Calculated properties

| Formula | Space group | System | Method | Remark | Formation energy [eV] |
|---|---|---|---|---|---|
| AlBaGe | P6̄m2 | neutral H interstitial, 24-atom cell, from the pure elements | PBE | - | -0.68 |
| Pt | Fm3̄m | neutral H interstitial, 27-atom cell, from the pure elements | MS2 | doubtful: it includes the strain energy of another functional's geometry | 0.72 |
| C54 TiSi₂ | Fddd | neutral Ti-site vacancy, 36-atom cell, Si-rich | SevenNet-0 (machine-learned potential) | - | 1.14 |
| ordered Ga₀.₅Al₀.₅N | P3m1 | neutral H interstitial, 36-atom cell, from the pure elements | PET-OMat-S (machine-learned potential) | - | 1.80 |